Simulation summary

Within DFT-r2SCAN, AlCuPt₂ (space group #123) is found to have a G of 92 GPa and a tensile modulus of 241 GPa.

The (33-1) surface of Mg2CdSe3 (space group Cc) was studied in r²SCAN+rVV10, where its surface energy γ equals 0.58 J/m2.